Simulation summary

monoclinic TiSn$_{2}$Se$_{6}$ (space group C2/m, monoclinic), ultrathin sheet, 2 layers / PBE+D3(BJ) / electron work function: 5.6 eV
NiAs-type CrTe, (11$\bar{2}$0) surface plane, 8.1 Å film / LDA / electron work function: 4.5 eV
α-NiS (space group P6$_{3}$/mmc, hexagonal), (11$\bar{2}$0) surface plane, 6.8 Å film / r²SCAN / electron work function: 5.1 eV
lautite (CuAsS), (001) surface plane, 10.7 Å film / PBE+D4 / electron work function: 4.8 eV
bct Sn (space group I4/mmm), (100) surface, 11.9 Å film / PBEsol / electron work function: 4.2 eV; vs expt.: Sn (I41/amd): work function = 4.4 eV ((100) face)
Pd2SeTe (space group P-6m2), (11-20) surface, 8.1 Å film / LDA / electron work function: 5.2 eV
orthorhombic ordered W$_{0.5}$Mo$_{0.5}$ (space group Cmmm, orthorhombic), (010) surface plane, 18.0 Å film / PW91 / electron work function: 4.6 eV
rhombohedral ZnGaAl (space group R$\bar{3}$m, rhombohedral), (0001) surface plane, 13.8 Å film / PBEsol / electron work function: 4.3 eV
Si-II, (110) surface plane, 8.5 Å film / PBE / electron work function: 4.6 eV; vs expt.: Si (Fd-3m): work function = 4.7 eV (single crystal, (110) face, clean reconstructed surface)
rocksalt HfC, (001) surface plane, 6.9 Å film / PBE / electron work function: 3.6 eV; vs expt.: HfC (Fm-3m): work function = 4 eV
monoclinic Hf$_{3}$C$_{2}$N (space group C2/m, monoclinic), (100) surface plane, 13.7 Å film / PBE / electron work function: 2.8 eV
Sn3H, sheet / PBE / electron work function: 4.7 eV
PtCoO$_{2}$ delafossite, (11$\bar{2}$0) surface plane, 8.4 Å film / PBEsol / electron work function: 4.6 eV
cubic AgSn$_{2}$ (space group Fm$\bar{3}$m, cubic), (111) surface plane, 15.7 Å film / r²SCAN / electron work function: 4.3 eV
ordered MoSeTe$_{0.75}$S$_{0.25}$, ultrathin sheet / PBE (remark: doubtful) / electron work function: 5.0 eV
LaCo2B2 (space group I4/mmm), (100) surface, 5.3 Å film / PBEsol / electron work function: 3.8 eV
SrCaPBr, (110) surface slab, about 9 Å thick (on the ordered crystal's own axes), with Zn for the outermost Ca / PBE / electron work function: 4.1 eV
rhombohedral GeC (space group R$\bar{3}$m, rhombohedral), (11$\bar{2}$0) surface plane, 8.1 Å film / HSEsol / electron work function: 4.5 eV
NbWMo, (010) surface slab, about 9 Å thick (on the ordered crystal's own axes) / PBEsol+SOC / electron work function: 4.6 eV
ε-Cu$_{3}$Sn (space group Pmmn, orthorhombic), (100) surface plane, 8.5 Å film / r²SCAN+rVV10 / electron work function: 4.7 eV
GaVC2 (space group R3m), (11-20) surface, 4.9 Å film / PBEsol / electron work function: 4.1 eV
ordered GaTe$_{0.5}$Se$_{0.25}$S$_{0.25}$, Ge substituting for Ga ($\mathrm{Ge_{Ga}}$) (next to 1 Ga, 1 S and 2 Te) in a sheet, 12.5% Ge / LDA / electron work function: 4.0 eV
Nb2Mo3 (space group I4/mmm), (110) surface, 6.7 Å film / PBEsol / electron work function: 4.7 eV
Ta2C, (10-10) film, about 8 Å thick, with V for the outermost Ta / LDA (remark: doubtful) / electron work function: 3.0 eV
cubic La$_{2}$MnGa$_{6}$ (space group Fm$\bar{3}$m, cubic), (111) surface plane, 5.1 Å film / PW91 (remark: doubtful) / electron work function: 3.4 eV
LaNiGa2 (space group Cmmm), (100) surface, 10.7 Å film / r²SCAN / electron work function: 3.8 eV
B20 CoSi (space group P213), (001) surface, 11.0 Å film / PBEsol / electron work function: 4.6 eV; vs expt.: CoSi (P213): work function = 4.87 eV (polycrystal)
rock-salt ScN (space group Fm-3m), (001) surface, 13.6 Å film / PBE+D2 / electron work function: 3.6 eV
hexagonal BeZrB (space group P$\bar{6}$m2, hexagonal), (11$\bar{2}$0) surface plane, 6.8 Å film / PBEsol / electron work function: 3.7 eV
hexagonal AlZr (space group P$\bar{6}$m2, hexagonal), (11$\bar{2}$0) surface plane, 9.2 Å film / PBE / electron work function: 3.1 eV
cubic LiAu$_{3}$ (space group Pm$\bar{3}$m, cubic), (111) surface plane, 9.2 Å film / PBEsol / electron work function: 4.7 eV
Cu3Zn (space group R-3m), (11-20) surface, 7.6 Å film / LDA / electron work function: 4.6 eV